C-type yttrium oxide, (H_i + O_i) complex, charge 0, spin 1/2, about C1 symmetry, nucleus: Y with 7 O at 2.25 to 2.38 Å, 2.26 Å from the atom with the most spin | r2SCAN on HSE06 geometries (remark: this charge is never the stable one) | Voronoi atomic spin population ρ -0.007 electrons
reaction MoH2(EtCp)2* → MoH2(cyclo[C(CHCH3)CHCHCHCH])(EtCp)* + H* on Mo(110) precovered with 1.7 (EtCp) per nm², 1.75 nm² cell | r2SCAN+rVV10//rev-vdW-DF2 (remark: the same calculation in rev-vdW-DF2 missed its lab check on clean surfaces' barriers; an adsorbate's ring lies on the surface, and has nearly left its metal) | activation energy (Ea) relative to the adsorbed reactant state 0.78 eV
cubic TaC (tantalum carbide) (space group Fm-3m, cubic), free-standing (100) slab, 1.79 nm thick,, 8 atomic layers | RPBE on rescaled r2SCAN geometries | N(EF) 0.350 states/(eV atom)
a single Hf adatom on bare CoSi2(111), ending in a Si-Co-Si trilayer | r2SCAN+rVV10 | d_min(adatom–Si) at the lowest-energy adsorption site 2.56 Å | vertical distance above the outermost atom of the clean surface, at the minimum-energy site 1.06 Å | QTAIM (Bader) charge at the minimum-energy site 1.46 e | unsigned Hirshfeld spin moment of the adatom in its ground-state adsorption site 0.00 Bohr magnetons
wurtzite ZnO (space group P63mc), Cu on Zn's site next to Mg on Zn's site, charge 0, spin 1/2, about C1 symmetry, nucleus: O with 3 Zn at 1.96 Å and 1 Cu at 2.04 Å, 2.04 Å from the atom with the most spin | DD-PBE0 on HSE06 geometries | isotropic part of the ¹⁷O hyperfine tensor -1.15 MHz | anisotropic ¹⁷O hyperfine coupling constant b (A∥ = a + 2b) -2.91 MHz | nuclear quadrupole coupling constant of ¹⁷O 0.83 MHz | Voronoi atomic spin population ρ 0.013 electrons
InGaZnO4 in the amorphous state, reaction Zn-O + CH3OH → Zn-OCH3 + H-O of one molecule with one Zn-O bond, at one 2.01 Å bond picked as typical, with the attacked Zn bonded to 4 O, and the leaving O to 2 Zn and 2 In at angles of 107°, 118° and 127° to the bond, in the product | r2SCAN+rVV10 (remark: a learned potential made the glass; other bonds change too; the molecule falls apart with no barrier) | r(Zn_attacked–O_leaving) 3.46 Å | Zn–O distance (attacked atom to the molecule's O) 2.22 Å | distance between the O of the molecule and the transferred H 3.12 Å | d(O_leaving–H_transferred) 0.98 Å
amorphous indium gallium oxide with an atomic In:Ga ratio of 2:1, O atom (neighbours Ga at 1.84 Å (which has 4 O), In at 2.19 Å (5 O), In at 2.44 Å (5 O), In at 2.44 Å (6 O); 2.33 Å from the defect) at an O vacancy (charge 0; the missing O was bonded to 2 In and 2 Ga; nearest metals Ga at 1.6 Å, In at 2.1 Å, Ga at 2.2 Å, In at 2.4 Å and Ga at 3.4 Å) | r2SCAN (remark: such values missed their lab check; a learned potential made the glass; the structure isn't a minimum in HSE06; the sign means little, as η is near 1) | electric quadrupole coupling constant C_Q of the O-17 nucleus 2.73 MHz | EFG asymmetry parameter η 0.97
B3-type GaN with cation-site occupancies of 37.5% Zn and 12.5% W, stress-free, one quasi-random Ga24Zn18W6N48 cell | r2SCAN+rVV10 | unit-cell volume per cation site 23.78 Å^3
c-indium oxide, (Mg_In + Mo_In) complex, charge +2, on the In site with 6 O at 2.18 Å and the In site with 6 O at 2.13 to 2.23 Å, atom: Mo with 6 O at 1.82 to 2.16 Å, part of the defect | HSE06 ΔSCF on r2SCAN geometries (remark: such values missed their lab check, which had only other elements) | Mo 3d core-level shift with respect to Mo_In in the +3 charge state -0.39 eV
In-Ga-Zn oxide (amorphous, 3:1:1 metal atomic ratio), In atom (bonded to 6 O at 2.08 to 2.50 Å), defect-free, quenched sample 6 | r2SCAN with semicore states (remark: such values missed their lab check, which had only other elements; a learned potential made the glass) | ¹¹⁵In C_Q -190 MHz
reaction Ti(N(CH3)2)3(Cp)* → Ti(CH3NCH2)(N(CH3)2)2(Cp)* + H* on Si-terminated C54-TiSi2(111) precovered with 8.8 Si per nm², 1.82 nm² cell | optB88-vdW//rev-vdW-DF2 (remark: the same calculation in rev-vdW-DF2 missed its lab check on clean surfaces' barriers; the barrier may be too high, as the path starts above the reactants' lowest state; the search may have missed a lower arrangement of the layer) | activation energy (Ea) relative to the adsorbed reactant state 1.01 eV | Ea,app (from the gas-phase reactant) -0.58 eV | transition-state destabilisation relative to the clean surface, both energies referenced to the gas (positive = less stable) -0.34 eV
hexagonal Ta2AlC (space group P6_3/mmc, hexagonal), Cl at a vacancy trap on the Ta sublattice, Cl next to 3 Al and 1 Ta, including the vacancy's formation, Cl taken from Cl2 gas, removed Ta referred to the pure element | r2SCAN+rVV10 on rescaled r2SCAN geometries (remark: not checked against measurements) | solution energy without ZPE correction 3.74 eV | ΔE_sol (with r2SCAN ZPE correction) 3.76 eV
GaN(0001)–Al2O3 interface structure, N atom (bonded to 3 Ga at 1.85 Å; 2.1 Å from the defect's centre; 3.5 Å into the GaN from the interface at the N face (000-1) of GaN) at a Ga vacancy (charge -2; spin moment 1 μB; 4.2 Å into the GaN from the interface at the N face (000-1) of GaN) in a stack | PBEsol ΔSCF on HSE06 geometries (remark: atoms' shifts narrowly missed their lab check; one small model of the interface; the glass has partly ordered) | N 1s binding energy shift due to initial-state effects, relative to the line averaged over the GaN interior before the defect is introduced -1.77 eV | screening contribution to the N 1s core-level shift, referenced to the average inside the GaN without the defect -0.26 eV
monoclinic ZrO2 (space group P21/c), F on O's site next to Ti on Zr's site, charge 0, spin 1/2, on the O site with 3 Zr at a mean 2.09 Å, about C1 symmetry, nucleus: O with 2 Zr at 2.05 to 2.06 Å and 1 Ti at 2.08 Å, 2.08 Å from the atom with the most spin | HSE06 | isotropic part of the ¹⁷O hyperfine tensor 2.23 MHz | anisotropic ¹⁷O hyperfine coupling constant b (A∥ = a + 2b) -0.81 MHz | nuclear quadrupole coupling constant of ¹⁷O 0.90 MHz | EFG asymmetry parameter η 0.15 | Voronoi atomic spin population ρ -0.001 electrons | l = 1 component of the spin population in the atom's PAW sphere -0.007 electrons
In-Ga-Zn oxide (amorphous, 3:2:1 metal atomic ratio), In atom (bonded to 6 O at 2.11 to 2.52 Å), defect-free, quenched sample 3 | r2SCAN with semicore states (remark: such values missed their lab check, which had only other elements; a learned potential made the glass) | ¹¹⁵In C_Q 217 MHz
GaAlSb2 (space group P-4m2), interstitial Cr, an ordered alloy | HSE06 (remark: this charge state isn't settled) | nearest-neighbour distance dNN of Cr (neighbour: Ga), charge +1 2.72 Å
cubic boron nitride, Cr_B defect, net spin 4 μB at charge -1 and 5 μB at charge -2 | DD-r2SCAN (remark: such values missed their lab check) | energy released on relaxing charge state -1 from the equilibrium geometry of charge state -2 to its own 0.45 eV | Huang–Rhys S of the final charge state -1 after a vertical transition at the geometry of charge state -2 3.7 | ħΩ (charge -1, -1/-2 configuration coordinate) 108 meV | energy released on relaxing charge state -2 from the equilibrium geometry of charge state -1 to its own 0.44 eV | Huang–Rhys S of the final charge state -2 after a vertical transition at the geometry of charge state -1 3.7 | ħΩ (charge -2, -1/-2 configuration coordinate) 105 meV
ZnO (P63mc) with Nb on 1.39% of the Zn sites (5.9×10²⁰ cm⁻³), periodic array of neutral dopants, at the undoped r2SCAN lattice, site symmetry m, no spin-orbit coupling | LAK on r2SCAN geometries (remark: not checked against measurements; another form is close in energy, and other methods may prefer it) | centroid of the lowest majority-spin Nb d-derived conduction-band level above the VBM 1.81 eV | minimum energy of the lowest spin-majority Nb d level in the CB, measured from the valence band maximum 1.80 eV | majority-spin lowest Nb d band top in the conduction band, referenced to the valence band maximum 1.81 eV | fractional occupation of the lowest-energy majority-spin Nb d level in the CB 100 % | localisation on the Nb atom of the lowest majority-spin Nb d band in the conduction band 75 %
In-Ga-Zn oxide (amorphous, 5:1:6 metal atomic ratio), O atom (bonded to 2 In and 1 Zn; 3.19 Å from the defect) at two interstitial H from a split H2 (charge 0; as one H on metal and a hydroxyl; the metals nearest to either H are Zn at 1.7 Å, Zn at 1.8 Å, In at 2.7 Å, Zn at 2.7 Å and Zn at 2.7 Å) | r2SCAN (remark: not checked against measurements; a learned potential made the glass; with the core hole its sign may differ) | initial-state contribution to the O 1s binding energy shift from the average over O atoms in the defect-free film -0.20 eV | initial-state O 1s core-level shift (CLS) from the same atom's binding energy in the pristine structure 0.10 eV
In-Ga-Zn oxide (amorphous, 2:1:3 metal atomic ratio), Zn atom (bonded to 4 O; to 5 O without the defect; 2.53 Å from the defect) at an O vacancy holding one H (charge -1; as H on metal; the missing O was bonded to 2 In, 1 Ga and 1 Zn; nearest metals In at 2.0 Å, In at 2.2 Å, Zn at 2.5 Å, Ga at 3.0 Å and Zn at 3.1 Å) | HSE06 on r2SCAN geometries (remark: such values missed their lab check; a learned potential made the glass; metals trap two of the electrons, and in HSE06 such forms are almost never as stable as charge +1) | ⁶⁷Zn quadrupolar coupling constant C_Q -35.8 MHz
amorphous In-Zn oxide (In:Zn = 1:1), In atom (bonded to 5 O; to 6 O without the defect; 2.66 Å from the defect) at an O vacancy (charge +2; the missing O was bonded to 3 In and 1 Zn; nearest metals Zn at 1.8 Å, In at 2.5 Å, In at 2.7 Å, In at 2.7 Å and Zn at 3.0 Å) | LAK on r2SCAN geometries (remark: such values missed their lab check, which had only other elements; a learned potential made the glass; includes a lasting rearrangement of the glass) | ¹¹⁵In C_Q -315 MHz
O vacancy in the near-interface region of SiO2 on polar-face GaN, 1.1 Å into the amorphous SiO2 from interface 2, the N face, (000-1), of GaN against SiO2, total charge 0, reaction: Si-Si + a free H atom → Si• + H-Si, or a bridge of H | HISS (remark: one path at one site in one model; not checked against measurements) | initial-state energy vs. neutral site plus a gas-phase H atom 0.00 eV | TS energy vs. the neutral site alone plus a free H atom 0.96 eV | energy of the final state relative to the neutral site alone and an isolated H atom -1.09 eV
α-cristobalite SiO2(101) terminated by 4.9 non-geminal single silanol groups per nm², reaction O-H* + O-SiCl3* → (O)2SiCl2* + HCl (later ligand exchange; following O-H* + SiCl4 → O-SiCl3* + HCl; the grafted Si is bonded to one O of the surface), 1.63 nm² cell | r2SCAN+rVV10 | Si–O distance for the bond formed in the reaction, in the product 1.62 Å
heavily germanium-doped GaSb (F-43m, 1.1×10²¹ dopant atoms/cm³ on 6.25% of the gallium sites), periodic array of neutral dopants, at the undoped r2SCAN+rVV10 lattice, no spin-orbit coupling | r2SCAN (remark: not checked against measurements) | number of conduction electrons per impurity atom 1